Task: estimate the HSE12s result for FeCo₂Sb [I4/mmm, no. 139] (remark: doubtful: the cell isn't fully relaxed).
Answer: volume 14 Å³ per atom

Q: What does PBEsol give for TiNb₄ [R-3m, no. 166]?
A: The volume is 17 Å³ per atom.

Task: estimate the PBEsol+D3(BJ) result for AlSiCN [P3m1, no. 156] (ε_biax = -1.5% in the (11-20) plane).
Answer: volume 10 Å³ per atom

Task: estimate the HISS result for NbMo₇ [Cmmm, no. 65].
Answer: volume 16 Å³ per atom